tetragonal NbTi (No. 139)
functional: HISS
DOS near E_F (about ±0.2 eV): 1.330 states/eV per atom

Co3Ga (I4/mmm)
functional: r2SCAN
DOS near E_F (about ±0.2 eV): 0.595 states/eV per atom
Fermi velocity averaged over the Fermi surface: 3.943 10⁵ m/s
electron spin polarization in an energy window around E_F: -43.68 %
largest local magnetic moment (spin contribution): 1.774 μB

cubic CoRuTiGe(110) (No. 216), t_film = 8.4 Å
functional: r2SCAN
remark: doubtful
DOS near E_F (about ±0.2 eV): 0.327 states/eV per atom
electron spin polarization in an energy window around E_F: 37.13 %
largest local magnetic moment (spin contribution): 1.019 μB

orthorhombic Ni₅Ti (No. 65)
functional: r2SCAN
DOS near E_F (about ±0.2 eV): 1.012 states/eV per atom

orthorhombic Sn₂InPd₃(100) (No. 63), t_film = 12.2 Å
functional: SOGGA
DOS near E_F (about ±0.2 eV): 0.494 states/eV per atom

AlMn₂Si, thin (100)-oriented layer, roughly 8 angstroms thick, using the ordered phase's crystallographic axes, outermost aluminum atoms replaced by zinc
functional: HSE06
DOS near E_F (about ±0.2 eV): 0.294 states/eV per atom
electron spin polarization in an energy window around E_F: -41.41 %
largest local magnetic moment (spin contribution): 3.722 μB

Au₃SbBi₂, thin (100)-oriented layer, ~14 Å thick ({11-20} of the parent hexagonal lattice)
functional: r2SCAN
DOS near E_F (about ±0.2 eV): 0.410 states/eV per atom

orthorhombic Mo₂TaTi (No. 63)
functional: PBEsol
DOS near E_F (about ±0.2 eV): 1.226 states/eV per atom
Voigt–Reuss–Hill shear modulus: 46.66 GPa
aggregate Young's modulus Y (VRH): 130.5 GPa
Poisson's ratio (Voigt–Reuss–Hill average): 0.398
v_L (polycrystal): 5.006 km/s
polycrystalline transverse sound velocity: 2.057 km/s